compound; space group; system; method; remark; result; measured
Rh2CuGa; Fm-3m; -; r²SCAN; -; lowest optical phonon at the zone centre (negative if imaginary) 176.0 cm⁻¹; -
rhombohedral ordered Ga0.5Al0.5P; R3m; -; HSE06; -; "density 3.218 g/cm³; mean distance to the nearest neighbour 2.367 Å; lattice constant a 3.869 Å; lattice constant c 37.90 Å; mean distance from the P site to its 4 nearest neighbours 2.369 Å"; -
rhombohedral CsRbSn2O3; R-3m; (10-10) biaxial strain, ε = -0.8%; WC; -; calculated band gap 1.05 eV; -
Mg4Sn3GeAs8; P1; -; PBEsol; -; bulk modulus 52 GPa; -
orthorhombic iron platinum; Amm2; -; PBEsol+DMFT; -; "largest lasting moment of a d shell in the paramagnet 2.700 μB; largest instantaneous moment of a d shell 2.894 μB"; -
monoclinic ordered Hf0.5Ti0.5O3; Pm; -; rVV10; -; lowest optical phonon at the zone centre (negative if imaginary) 131.3 cm⁻¹; -
monoclinic Na2Hf2O5; C2/m; uniaxial [100] strain of -0.75%; r²SCAN; -; volume 16.3 Å³/atom; -
TaRhP; P-62m; -; vdW-DF3-opt1; -; calculated band gap 0.00 eV; TaRhP (C37 (Co2Si type), Pnma): band gap 0 eV (a metal, no gap)
spinel MgV2O4; Fd-3m; +0.8% uniaxial strain along [001]; r²SCAN; not the ground state; "density 4.273 g/cm³; mean distance to the nearest neighbour 1.975 Å; shortest distance from O to its first shell of neighbours 1.958 Å; longest distance from O to its first shell of neighbours 2.024 Å; mean transverse strain -0.360 %"; unstrained MgV2O4 (spinel, Fd-3m): density 4.246 g/cm³ (X-ray density)
orthorhombic titanium(III) oxide; Immm; -; r²SCAN; -; "lattice constant a 2.962 Å; lattice constant b 3.943 Å; lattice constant c 9.000 Å; density 4.542 g/cm³; mean distance to the nearest neighbour 1.996 Å"; Ti2O3 (R-3c): density 4.53 g/cm³ (298 K)
tetragonal Na2MoF5; P4/mmm; -; WC; not the ground state; net moment 0.38 μB/atom; -
rhombohedral BiInSe2; R-3m; -; PBEsol; -; volume 27.4 Å³/atom; -
monoclinic WTlOI4; C2/m; -; HISS; -; calculated band gap 0.00 eV; -
Cs2CaTeS; Ima2; -; HSE12; doubtful: the cell and its end members may not have kept one structure; energy of mixing from Cs2CaTe2 and Cs2CaS2 in the Ibam structure 8.293 meV/atom; -
Lu2ZrIn; P4/mmm; -; revTPSS; doubtful: it includes the strain energy of another functional's geometry; energy of formation -0.41 eV/atom; -
monoclinic MgCd2HgS4; Pm; -; rSCAN; doubtful: it includes the strain energy of another functional's geometry; energy of formation -0.86 eV/atom; -
monoclinic Y2ScNa3O6; C2/m; -; PBEsol; -; energy of formation -2.86 eV/atom; -
tetragonal RhCu7; P4/mmm; -; LDA; -; energy of formation 0.02 eV/atom; -
CuInSe2; P3m1; -; LDA; doubtful: it includes the strain energy of another functional's geometry; energy of formation -0.33 eV/atom; CuInSe2 (I-42d): formation enthalpy -200 kJ/mol
hexagonal cobalt monoboride; P6_3/mmc; -; MS-PBEl; -; "density of states within about 0.2 eV of the Fermi level 0.187 states/eV per atom; mean Fermi velocity 5.184 10⁵ m/s"; -
tetragonal La2NiN2; I4/mmm; -; r²SCAN; -; volume 17.0 Å³/atom; -
rhombohedral TaNbCo3Cu; R3m; -; rev-vdW-DF2; -; volume 12.7 Å³/atom; -
trigonal HfPd2P2; P-3m1; -; PBEsol; without LO-TO splitting; top optical phonon 332 cm-1; -
AuAg2Zn; C2/m; -; HSE12s; -; density of states within about 0.4 eV of the Fermi level 0.248 states/eV per atom; -
tetragonal Sc3CuAl2; P4/mmm; -; PBEsol; -; energy of formation -0.40 eV/atom; -
NaKO; R3m; -; PBEsol; -; "density 2.288 g/cm³; mean distance to the nearest neighbour 2.453 Å; lattice constant a 3.959 Å; mean distance from the Na site to its 3 nearest neighbours 2.344 Å"; -
V2ZnN; R-3m; -; PBEsol; -; phonon-limited resistivity at 300 K 16.6 μΩ cm; -
CaMg2Al6C6; P-31m; -; OFR2; -; volume 12.0 Å³/atom; -
PdCu; P-6m2; -; AM05; -; "density of states within about 0.2 eV of the Fermi level 0.483 states/eV per atom; mean Fermi velocity 6.412 10⁵ m/s"; -
cubic Ag2Sb; Fm-3m; -; LDA; -; calculated band gap 0.00 eV; -
trigonal BaCd2O3; P-3m1; -; optPBE-vdW; -; volume 16.0 Å³/atom; -
InSeF; P63mc; -; PBEsol; without LO-TO splitting; top optical phonon 253 cm-1; -